Calculated properties

compound & space group & system & method & remark & result \\
\hline
MnRh$_{2}$Pd$_{2}$In & #6 & - & AM05 & - & D(E) averaged from about 0.4 eV below to about 0.4 eV above E$_{F}$ 0.900 states/eV per atom; DOS spin polarization near E$_{F}$ 25.03 %; largest atomic spin magnetic moment 3.491 μ_B \\
WVS2Se2 & P3m1 & - & GGA-PBE & - & D(E) averaged from about 0.4 eV below to about 0.4 eV above E$_{F}$ 0.269 states/eV per atom; DOS spin polarization near E$_{F}$ -24.36 %; largest atomic spin magnetic moment 1.011 μ_B \\
VNbC$_{2}$ & #166 & neutral oxygen at an interstitial site, simulation box of 28 atoms & r²SCAN & - & D(E) averaged from about 0.4 eV below to about 0.4 eV above E$_{F}$ 0.401 states/eV per atom \\
rammelsbergite (NiAs$_{2}$) & - & manganese substitutional on nickel, dopant: Mn, 12.5% & DFT-LDA & - & D(E) averaged from about 0.4 eV below to about 0.4 eV above E$_{F}$ 0.343 states/eV per atom; DOS spin polarization near E$_{F}$ -1.13 %; total spin moment per cell 0.801 μ_B; largest atomic spin magnetic moment 0.888 μ_B \\
GeSi$_{4}$C & #156 & neutral germanium vacancy defect, simulation box of 24 atoms & GFN1-xTB (tight binding) & - & D(E) averaged from about 0.4 eV below to about 0.4 eV above E$_{F}$ 0.409 states/eV per atom \\
MgCu & P4mm & neutral Cu vacancy (13-fold site), 24-atom cell & GGA-PBEsol & - & D(E) averaged from about 0.4 eV below to about 0.4 eV above E$_{F}$ 0.338 states/eV per atom \\
CoNiAsP & #25 & - & LAK & - & D(E) averaged from about 0.4 eV below to about 0.4 eV above E$_{F}$ 0.521 states/eV per atom \\
Ga3V3N8 & P-6 & O substituting for N (next to 3 V), 1 in 16 & AM05 & doubtful & D(E) averaged from about 0.4 eV below to about 0.4 eV above E$_{F}$ 0.256 states/eV per atom \\
MoSTe & #6 & bismuth substitutional on tellurium (site 2 of 4), dopant: Bi, 12.5% & DFT-LDA & - & D(E) averaged from about 0.4 eV below to about 0.4 eV above E$_{F}$ 0.417 states/eV per atom \\
Si$_{2}$CGe & #156 & neutral germanium antisite on the carbon site (site 2 of 2), simulation box of 32 atoms & GGA-PBE & - & D(E) averaged from about 0.4 eV below to about 0.4 eV above E$_{F}$ 0.154 states/eV per atom \\
Ta$_{3}$TiSi$_{8}$ & #21 & - & LAK & - & D(E) averaged from about 0.4 eV below to about 0.4 eV above E$_{F}$ 0.275 states/eV per atom \\
ordered Ti$_{0.5}$Hf$_{0.5}$WSi$_{2}$ & #25 & germanium substitutional on silicon (next to 2 Hf, 6 Si, 1 Ti and 3 W), dopant: Ge, 25% & r²SCAN & doubtful: the cells may differ in a second way, such as a distortion that only some of them made, so their differences needn't come from the stated change & D(E) averaged from about 0.4 eV below to about 0.4 eV above E$_{F}$ 0.488 states/eV per atom \\
LiPtGa$_{2}$ & #225 & zinc substitutional on gallium, 1 of 16 replaced & AM05 & - & D(E) averaged from about 0.4 eV below to about 0.4 eV above E$_{F}$ 0.234 states/eV per atom \\
Li2Pd4ZnSn & R-3m & - & GGA-PBEsol & - & D(E) averaged from about 0.4 eV below to about 0.4 eV above E$_{F}$ 0.367 states/eV per atom \\
Cu$_{6}$GaSn & #187 & neutral hydrogen at an interstitial site, simulation box of 24 atoms & r²SCAN & - & D(E) averaged from about 0.4 eV below to about 0.4 eV above E$_{F}$ 0.274 states/eV per atom \\
ordered PbSi$_{1.5}$Ge$_{2.5}$ & #119 & phosphorus substitutional on germanium (site 1 of 3), dopant: P, 20% & GGA-PBE & - & D(E) averaged from about 0.4 eV below to about 0.4 eV above E$_{F}$ 0.267 states/eV per atom \\